When orthorhombic ScYSi<sub>2</sub> [#38] is calculated with r2SCAN meta-GGA, the Bader volume averaged over Y sites is 15.9 Å^3, the Bader volume averaged over Sc sites is 12.7 Å^3 and the Bader volume averaged over Si sites is 25.7 Å^3.
When C4H6PtS6 [P21/c] is calculated with r2SCAN+rVV10, the Bader volume averaged over Pt sites is 22.9 Å^3, the Bader volume averaged over C sites is 10.3 Å^3, the Bader volume averaged over H sites is 6.1 Å^3 and the Bader volume averaged over S sites is 24.2 Å^3.
We ran r2SCAN+rVV10 on rhombohedral HfInSe<sub>2</sub> [#160] and found that its Bader volume averaged over In sites is 30.5 Å^3, its Bader volume averaged over Hf sites is 13.2 Å^3 and its Bader volume averaged over Se sites is 28.7 Å^3.
We ran r2SCAN+U+rVV10 on trigonal SnNiCl<sub>6</sub> [#163] and found that its Bader volume averaged over Ni sites is 10.1 Å^3, its Bader volume averaged over Sn sites is 12.4 Å^3 and its Bader volume averaged over Cl sites is 28.0 Å^3.
When Fe2Ni8In [C2/m] is calculated with r2SCAN meta-GGA, the Bader volume averaged over Fe sites is 10.4 Å^3, the Bader volume averaged over Ni sites is 11.5 Å^3 and the Bader volume averaged over In sites is 14.3 Å^3.
When tetragonal Pt<sub>2</sub>Ti<sub>2</sub>Mg [#127] is calculated with r2SCAN meta-GGA, the Bader volume averaged over Mg sites is 7.4 Å^3, the Bader volume averaged over Ti sites is 10.4 Å^3 and the Bader volume averaged over Pt sites is 27.8 Å^3.
When Ta2PdAl3 [P63/mmc] is calculated with r2SCAN meta-GGA, the Bader volume averaged over Ta sites is 18.1 Å^3, the Bader volume averaged over Pd sites is 25.0 Å^3 and the Bader volume averaged over Al sites is 9.5 Å^3.
When rhombohedral Y<sub>8</sub>Si<sub>3</sub>PTe<sub>3</sub> [#166] is calculated with r2SCAN+rVV10, the Bader volume averaged over Y sites is 19.3 Å^3, the Bader volume averaged over Si sites is 36.4 Å^3, the Bader volume averaged over P sites is 32.4 Å^3 and the Bader volume averaged over Te sites is 41.4 Å^3.
When orthorhombic MgCaGe [#62] is calculated with r2SCAN meta-GGA, the Bader volume averaged over Ca sites is 15.2 Å^3, the Bader volume averaged over Mg sites is 7.7 Å^3 and the Bader volume averaged over Ge sites is 46.4 Å^3.
We ran r2SCAN meta-GGA on LaPd2Si [Cmcm] and found that its Bader volume averaged over La sites is 21.6 Å^3, its Bader volume averaged over Pd sites is 20.9 Å^3 and its Bader volume averaged over Si sites is 14.6 Å^3.
We ran r2SCAN+rVV10 on erniggliite (SnTl<sub>2</sub>As<sub>2</sub>S<sub>6</sub>) and found that its Bader volume averaged over Tl sites is 29.2 Å^3, its Bader volume averaged over Sn sites is 15.0 Å^3, its Bader volume averaged over As sites is 19.3 Å^3 and its Bader volume averaged over S sites is 27.4 Å^3.
When Zr2TiN2 [C2/m] is calculated with r2SCAN meta-GGA, the Bader volume averaged over Zr sites is 14.2 Å^3, the Bader volume averaged over Ti sites is 14.2 Å^3 and the Bader volume averaged over N sites is 12.4 Å^3.
When orthorhombic ordered RbCuSe<sub>0.5</sub>S<sub>0.5</sub> [#38] is calculated with r2SCAN+rVV10, the Bader volume averaged over Rb sites is 30.3 Å^3, the Bader volume averaged over Cu sites is 20.0 Å^3, the Bader volume averaged over Se sites is 42.1 Å^3 and the Bader volume averaged over S sites is 38.0 Å^3.
When ZnTi<sub>2</sub>N MAX phase is calculated with r2SCAN meta-GGA, the Bader volume averaged over Ti sites is 10.1 Å^3, the Bader volume averaged over Zn sites is 20.5 Å^3 and the Bader volume averaged over N sites is 11.3 Å^3.
We ran r2SCAN meta-GGA on hexagonal Ti<sub>4</sub>C<sub>2</sub>SbSe [#187] and found that its Bader volume averaged over Ti sites is 9.4 Å^3, its Bader volume averaged over C sites is 14.2 Å^3, its Bader volume averaged over Sb sites is 26.2 Å^3 and its Bader volume averaged over Se sites is 21.5 Å^3.
We ran r2SCAN meta-GGA on orthorhombic AlCuNa<sub>2</sub>As<sub>2</sub> [#72] and found that its Bader volume averaged over Na sites is 9.8 Å^3, its Bader volume averaged over Cu sites is 15.3 Å^3, its Bader volume averaged over Al sites is 6.8 Å^3 and its Bader volume averaged over As sites is 37.8 Å^3.
We ran r2SCAN meta-GGA on K2Pd(OH)6 [R-3] and found that its Bader volume averaged over K sites is 18.1 Å^3, its Bader volume averaged over Pd sites is 10.9 Å^3, its Bader volume averaged over O sites is 15.0 Å^3 and its Bader volume averaged over H sites is 2.0 Å^3.
When tetragonal AuRh<sub>3</sub>Y<sub>4</sub> [#123] is calculated with r2SCAN meta-GGA, the Bader volume averaged over Y sites is 14.8 Å^3, the Bader volume averaged over Rh sites is 26.3 Å^3 and the Bader volume averaged over Au sites is 27.6 Å^3.
When tetragonal AlFeY<sub>2</sub>C [#123] is calculated with r2SCAN meta-GGA, the Bader volume averaged over Y sites is 15.9 Å^3, the Bader volume averaged over Fe sites is 17.2 Å^3, the Bader volume averaged over Al sites is 30.4 Å^3 and the Bader volume averaged over C sites is 14.6 Å^3.
We ran r2SCAN meta-GGA on tetragonal Ga<sub>5</sub>Ru<sub>2</sub>Ba<sub>2</sub> [#123] and found that its Bader volume averaged over Ba sites is 29.6 Å^3, its Bader volume averaged over Ru sites is 27.6 Å^3 and its Bader volume averaged over Ga sites is 24.1 Å^3.
We ran r2SCAN meta-GGA on tetragonal Cu<sub>5</sub>Sc<sub>4</sub>Sr [#123] and found that its Bader volume averaged over Sr sites is 19.5 Å^3, its Bader volume averaged over Sc sites is 11.8 Å^3 and its Bader volume averaged over Cu sites is 23.5 Å^3.
When orthorhombic In<sub>2</sub>Ag<sub>2</sub>Sr [#62] is calculated with r2SCAN meta-GGA, the Bader volume averaged over Sr sites is 20.9 Å^3, the Bader volume averaged over Ag sites is 26.3 Å^3 and the Bader volume averaged over In sites is 26.3 Å^3.
When orthorhombic Pb<sub>3</sub>Cd<sub>3</sub>Th<sub>2</sub> [#47] is calculated with r2SCAN meta-GGA, the Bader volume averaged over Th sites is 25.8 Å^3, the Bader volume averaged over Cd sites is 25.0 Å^3 and the Bader volume averaged over Pb sites is 30.3 Å^3.
We ran r2SCAN+rVV10 on rhombohedral ZrU<sub>3</sub>Tl<sub>3</sub>S<sub>8</sub> [#166] and found that its Bader volume averaged over Tl sites is 30.4 Å^3, its Bader volume averaged over U sites is 20.8 Å^3, its Bader volume averaged over Zr sites is 13.3 Å^3 and its Bader volume averaged over S sites is 29.0 Å^3.